DFT results

According to r²SCAN+rVV10, Be/Si co-substituted GaN in the layered hexagonal phase, kept flat, with cation-site fractions of 8.33% and 8.33%, respectively (zero pressure, one Ga40Be4Si4N48 SQS) has a N effective coordination number of 3.3 and an average bond length l_av of N of 1.883 angstrom.